formula	space group	case	functional	remark	result
MoCs2F5	P4/mmm	+1.5% isotropic strain within the (001) plane	DFT (LDA)	not the ground state	calculated bandgap 0.78 eV
VLiTe2	P63/mmc	-	B1WC	-	volume 20.6 Å3/atom
AlBAsSb	Pmm2	+3% uniaxial strain along [001]	DFT-PBEsol	-	density of states within about 0.2 eV of the Fermi energy 0.140 states/eV per atom; ΔE vs. the undeformed cell 6.883 meV/atom; uniaxial stress (tension positive) 3.401 GPa
V4C2As3P	Pm	-	r²SCAN+D3(BJ)	doubtful: the cell and its end members may not have kept one structure	mixing enthalpy with respect to R-3m V2CAs2 and R-3m V2CP2 38.19 meV/atom
HfAs	R3m	-	HSEsol	-	density of states within about 0.2 eV of the Fermi energy 0.128 states/eV per atom
YGeS	P4/nmm	-	MACE-MPA-0 (machine-learned potential)	without LO-TO splitting	highest Γ-point phonon frequency 252 cm⁻¹
Zn2Si	Immm	-	rVV10	doubtful: it relaxed to a cell whose proportions differ from the given one's by over 8%	E_form 0.28 eV atom⁻¹
GeTiO4	Pmmm	-	rigid-ion Morse (force field)	-	volume 9.9 Å3/atom
SnCuSb2	Cmmm	-	DFT-PBEsol	without LO-TO splitting	highest Γ-point phonon frequency 204 cm⁻¹
Ni2Zr2GeSi	P4mm	constrained to the Nb2Ni2GeSi lattice	DFT-PBEsol	-	basal-plane resistivity due to electron-phonon scattering at 300 K 25.31 μΩ·cm; c-axis resistivity due to electron-phonon scattering at 300 K 27.57 μΩ·cm; λep 0.204; electronic mean free path ℓ at 300 K 9.023 nm
YLa2Mg	P4mm	-	DFT-r2SCAN	-	E_form -0.04 eV atom⁻¹
Ag3AuPt2	P4/mmm	pressurized to 3 GPa	r²SCAN+SOC	-	volume 16.2 Å3/atom
CdCa3O4	Pm-3m	-	RPA@r²SCAN	-	E_form -2.76 eV atom⁻¹
Ru5Nb	P-62m	-	PET-OMAD-S (machine-learned potential)	-	E_form -0.05 eV atom⁻¹
AlHfC2	P4/mmm	uniaxial [001] strain of +2.4%	DFT-r2SCAN	-	⟨ε⊥⟩ -0.508 %
ScZrRh2	Fm-3m	-	DFT-r2SCAN	-	E_form -0.95 eV atom⁻¹
Sc2CF2	R-3m	-	optB88-vdW	doubtful	hole effective mass mh* harmonically averaged over directions 1.117 m0
TaO	P4/nmm	uniaxial [001] strain of +2.4%	DFT-r2SCAN	-	density of states within about 0.2 eV of the Fermi energy 0.639 states/eV per atom; mean Fermi speed 3.883 10⁵ m/s
KNaLiVSe4	I-4	-	DFT-r2SCAN	doubtful: the cell and its end members may not have kept one structure	mixing enthalpy with respect to I-42m KNa2VSe4 and I-42m KLi2VSe4 -6.381 meV/atom
Hg4S3Se	Pmn21	-	DFT-r2SCAN	-	cell length a 8.473 Å; lattice parameter b 7.338 Å; cell length c 6.922 Å; ρ_calc 7.543 g/cc; mean distance to the closest neighbouring atom 2.578 Å; mean interatomic distance between selenium and its 4 nearest neighbouring atoms 2.672 Å
AgAl4LaS8	R3m	-	LAK	doubtful: it includes the strain energy of another functional's geometry	E_form -1.33 eV atom⁻¹
Ga3In2P2As3	Imm2	-	HSEsol	-	calculated min. direct gap 1.185 eV
ZnMgO2	Cmmm	+0.5% isotropic strain within the (001) plane	DFT-r2SCAN	-	cell length a 7.805 Å; lattice parameter b 7.819 Å; cell length c 3.253 Å; ρ_calc 4.071 g/cc; mean distance to the closest neighbouring atom 1.948 Å; min. O–1NN distance 1.938 Å
MnNi7	Fm-3m	-1.5% biaxial strain in the (001) plane	DFT-PBEsol	-	magnetic moment per atom 0.96 μB/atom
ZnCd2MgS4	P-42m	constrained to the MgCd2ZnSe4 lattice	DFT-HSE06	-	calculated min. direct gap 2.381 eV
GeSi5	I-4m2	uniaxial [001] strain of -2.4%	DFT-r2SCAN	-	⟨ε⊥⟩ 0.668 %
Hg2Cd2Mg2TeS5	C2	-	DFT-PBEsol	doubtful	⟨ε∞⟩ 7.123; n∞ (orientational average) 2.669
MgCd4S5	R3m	-	DFT-r2SCAN	-	hole effective mass mh* harmonically averaged over directions 0.459 m0
TaIn3	I4/mmm	-	DFT-PBEsol	-	Debye temperature from elastic constants 268.3 K
Al4N3P	P-43m	-	PET-OMAD-S (machine-learned potential)	-	estimated Vickers hardness (empirical correlation) 10.94 GPa; longitudinal wave velocity of the polycrystalline aggregate 9.254 km/s; transverse sound velocity vt of the polycrystalline aggregate 4.941 km/s; Debye temperature from elastic constants 705.2 K
HgZn3STe3	R3m	-	DFT-PBEsol	-	bulk elastic modulus 51 GPa
Zr2ZnGa3	R-3m	-	r²SCAN+SOC	-	density of states within about 0.2 eV of the Fermi energy 0.480 states/eV per atom